DFT results

r2SCAN meta-GGA run on Y2Ni2Te (P-6m2, #187) finished: imaginary part of the interband dielectric function at 3 eV = 15, imaginary part of the interband dielectric function at 5 eV = 7.3
r2SCAN meta-GGA run on Bf-TiB finished: number of electrons in occupied 3d states per Ti atom = 2.8, titanium 3d band centre (filled states only, Fermi level at zero) = -1.79 eV, number of electrons in occupied 2p states per B atom = 2.7, boron 2p band centre (filled states only, Fermi level at zero) = -3.38 eV
r2SCAN meta-GGA run on Li2Mg2RhPdZn2 (P-4m2, #115) finished: number of electrons in occupied 4d states per Rh atom = 9.0, rhodium 4d band centre (filled states only, Fermi level at zero) = -2.21 eV, number of electrons in occupied 4d states per Pd atom = 9.7, palladium 4d band centre (filled states only, Fermi level at zero) = -3.34 eV, number of electrons in occupied 3d states per Zn atom = 10, zinc 3d band centre (filled states only, Fermi level at zero) = -7.23 eV
r2SCAN meta-GGA run on Sc4PdGa3 (Pmm2, #25) finished: DOS at EF = 0.60 per eV per atom
r²SCAN+rVV10 run on FrHPo (Amm2, #38) finished: closest H–H contact distance = 0.75 Å, closest Po–Po contact distance = 3.23 Å, minimum Fr–H interatomic distance = 3.28 Å
r2SCAN meta-GGA run on Sr2Ca5Sn3N2 (Cmmm, #65) finished: main component Vzz of the EFG tensor at Sr = -16.3 ×10²¹ V/m², strontium electric field gradient (EFG) asymmetry parameter = 0.16, Sr quadrupolar coupling constant CQ (absolute value) = 120 MHz, highest nuclear quadrupole resonance frequency of strontium = 20.0 MHz, main component Vzz of the EFG tensor at N = 0.42 ×10²¹ V/m², nitrogen electric field gradient (EFG) asymmetry parameter = 0.65
r2SCAN meta-GGA run on ZrNbAl6 (P4/mmm, #123) finished: volume per atom = 16.6 A^3/atom
r²SCAN+U run on NaMnInF6 (P4_2nm, #102) finished: effective mass of holes in the a–b plane = 21 mₑ
r²SCAN+U run on NpTi2O6 (C2/m, #12) finished: minimum Ti–O interatomic distance = 1.86 Å, minimum Np–O interatomic distance = 2.24 Å
r²SCAN+rVV10 shifted to the HSE06 gap run on CuC10N2H6Br6 (P-1, #2) finished: static index of refraction (electronic only) = 1.89, electronic part of the relative permittivity (εel) = 3.58, real part of the complex refractive index at 589 nm = 1.96, double refraction at long wavelengths = 0.329, birefringence at a wavelength of 589 nm = 0.337, Abbe's number = 17
r2SCAN meta-GGA run on VFe2Pd5 (Pbam, #55) finished: E_f = -0.20 eV atom⁻¹
r2SCAN meta-GGA run on BaPt3Ga2 (P6/mmm, #191) finished: D(EF) with spin-orbit interaction = 0.28 per eV per atom